DFT results

## Gd4Hf3O12 in P-1, No. 2
r2SCAN results
√⟨u²⟩ per Cartesian component for Gd at 0 K: 0.030 Å
√⟨u²⟩ per Cartesian component for Hf at 0 K: 0.027 Å
√⟨u²⟩ per Cartesian component for O at 0 K: 0.054 Å

## Ca2Mg5Si8O22(OH)2 in C2/m, No. 12
r2SCAN results
√⟨u²⟩ per Cartesian component for Ca at 0 K: 0.049 Å
√⟨u²⟩ per Cartesian component for Mg at 0 K: 0.049 Å
√⟨u²⟩ per Cartesian component for H at 0 K: 0.144 Å
√⟨u²⟩ per Cartesian component for Si at 0 K: 0.040 Å
√⟨u²⟩ per Cartesian component for O at 0 K: 0.055 Å

## ZnGa2SiAs4 in I-42m, No. 121
r2SCAN results
√⟨u²⟩ per Cartesian component for Zn at 0 K: 0.047 Å
√⟨u²⟩ per Cartesian component for Ga at 0 K: 0.043 Å
√⟨u²⟩ per Cartesian component for Si at 0 K: 0.048 Å
√⟨u²⟩ per Cartesian component for As at 0 K: 0.040 Å

## MgFe2O4 in Cmcm
r2SCAN+U results
√⟨u²⟩ per Cartesian component for Mg at 0 K: 0.059 Å
√⟨u²⟩ per Cartesian component for Fe at 0 K: 0.039 Å
√⟨u²⟩ per Cartesian component for O at 0 K: 0.053 Å

## marcasite-type nickel diantimonide
r2SCAN results
√⟨u²⟩ per Cartesian component for Ni at 0 K: 0.041 Å
√⟨u²⟩ per Cartesian component for Sb at 0 K: 0.036 Å

## ZnInON in Pca2_1, No. 29
r2SCAN results
√⟨u²⟩ per Cartesian component for Zn at 0 K: 0.042 Å
√⟨u²⟩ per Cartesian component for In at 0 K: 0.035 Å
√⟨u²⟩ per Cartesian component for O at 0 K: 0.054 Å
√⟨u²⟩ per Cartesian component for N at 0 K: 0.053 Å

## YCu3S3 in P-31m, No. 162
r2SCAN results
√⟨u²⟩ per Cartesian component for Y at 0 K: 0.039 Å
√⟨u²⟩ per Cartesian component for Cu at 0 K: 0.054 Å
√⟨u²⟩ per Cartesian component for S at 0 K: 0.049 Å

## Nd2Cu2O5 in Pbam, No. 55
r2SCAN results
√⟨u²⟩ per Cartesian component for Nd at 0 K: 0.033 Å
√⟨u²⟩ per Cartesian component for Cu at 0 K: 0.038 Å
√⟨u²⟩ per Cartesian component for O at 0 K: 0.059 Å

## SrTeO3 in P21/c
r2SCAN results
√⟨u²⟩ per Cartesian component for Sr at 0 K: 0.042 Å
√⟨u²⟩ per Cartesian component for Te at 0 K: 0.036 Å
√⟨u²⟩ per Cartesian component for O at 0 K: 0.066 Å

## alpha-MnMoO4-type chromium orthovanadate in C2/m, No. 12
r2SCAN+U results
√⟨u²⟩ per Cartesian component for Cr at 0 K: 0.037 Å
√⟨u²⟩ per Cartesian component for V at 0 K: 0.036 Å
√⟨u²⟩ per Cartesian component for O at 0 K: 0.059 Å

## Mg4TiN4 in P-1, No. 2
r2SCAN results
√⟨u²⟩ per Cartesian component for Mg at 0 K: 0.050 Å
√⟨u²⟩ per Cartesian component for Ti at 0 K: 0.036 Å
√⟨u²⟩ per Cartesian component for N at 0 K: 0.054 Å

## zinc tantalate in P321, No. 150
r2SCAN results
√⟨u²⟩ per Cartesian component for Zn at 0 K: 0.042 Å
√⟨u²⟩ per Cartesian component for Ta at 0 K: 0.027 Å
√⟨u²⟩ per Cartesian component for O at 0 K: 0.053 Å

## sulphur dichloride in P2_12_12_1, No. 19
r2SCAN+rVV10 results
√⟨u²⟩ per Cartesian component for S at 0 K: 0.066 Å
√⟨u²⟩ per Cartesian component for Cl at 0 K: 0.072 Å

## dirubidium manganese tetrachloride in I4/mmm, No. 139
r2SCAN+U+rVV10 results
√⟨u²⟩ per Cartesian component for Rb at 0 K: 0.057 Å
√⟨u²⟩ per Cartesian component for Mn at 0 K: 0.050 Å
√⟨u²⟩ per Cartesian component for Cl at 0 K: 0.066 Å

## orthorhombic silicon diphosphide in Pnma, No. 62
r2SCAN+rVV10 results
√⟨u²⟩ per Cartesian component for Si at 0 K: 0.050 Å
√⟨u²⟩ per Cartesian component for P at 0 K: 0.052 Å

## La2MnTiS6 in P2_1/c, No. 14
r2SCAN results
√⟨u²⟩ per Cartesian component for La at 0 K: 0.040 Å
√⟨u²⟩ per Cartesian component for Mn at 0 K: 0.051 Å
√⟨u²⟩ per Cartesian component for Ti at 0 K: 0.050 Å
√⟨u²⟩ per Cartesian component for S at 0 K: 0.053 Å

## BaSrCuO3 in C2/m, No. 12
r2SCAN results
√⟨u²⟩ per Cartesian component for Ba at 0 K: 0.035 Å
√⟨u²⟩ per Cartesian component for Sr at 0 K: 0.039 Å
√⟨u²⟩ per Cartesian component for Cu at 0 K: 0.039 Å
√⟨u²⟩ per Cartesian component for O at 0 K: 0.060 Å

## ScAlSe3 in Pnma, No. 62
r2SCAN+rVV10 results
√⟨u²⟩ per Cartesian component for Sc at 0 K: 0.049 Å
√⟨u²⟩ per Cartesian component for Al at 0 K: 0.053 Å
√⟨u²⟩ per Cartesian component for Se at 0 K: 0.044 Å

## AgInZrS4 in Imma
r2SCAN results
√⟨u²⟩ per Cartesian component for Ag at 0 K: 0.049 Å
√⟨u²⟩ per Cartesian component for In at 0 K: 0.045 Å
√⟨u²⟩ per Cartesian component for Zr at 0 K: 0.046 Å
√⟨u²⟩ per Cartesian component for S at 0 K: 0.053 Å

## Ca(HF2)2 in Fddd
r2SCAN results
√⟨u²⟩ per Cartesian component for Ca at 0 K: 0.050 Å
√⟨u²⟩ per Cartesian component for H at 0 K: 0.125 Å
√⟨u²⟩ per Cartesian component for F at 0 K: 0.070 Å

## SrLaCuTe2Se in Cmcm
r2SCAN+rVV10 results
√⟨u²⟩ per Cartesian component for Sr at 0 K: 0.049 Å
√⟨u²⟩ per Cartesian component for La at 0 K: 0.037 Å
√⟨u²⟩ per Cartesian component for Cu at 0 K: 0.058 Å
√⟨u²⟩ per Cartesian component for Te at 0 K: 0.040 Å
√⟨u²⟩ per Cartesian component for Se at 0 K: 0.043 Å

## YbBr2 in Pbcn
r2SCAN+rVV10 results
√⟨u²⟩ per Cartesian component for Yb at 0 K: 0.041 Å
√⟨u²⟩ per Cartesian component for Br at 0 K: 0.054 Å

## Sr5OSe4 in I4, No. 79
r2SCAN+rVV10 results
√⟨u²⟩ per Cartesian component for Sr at 0 K: 0.045 Å
√⟨u²⟩ per Cartesian component for O at 0 K: 0.074 Å
√⟨u²⟩ per Cartesian component for Se at 0 K: 0.044 Å

## Sc2TiVO6 in R3, No. 146
r2SCAN+U results
√⟨u²⟩ per Cartesian component for Sc at 0 K: 0.041 Å
√⟨u²⟩ per Cartesian component for Ti at 0 K: 0.038 Å
√⟨u²⟩ per Cartesian component for V at 0 K: 0.038 Å
√⟨u²⟩ per Cartesian component for O at 0 K: 0.053 Å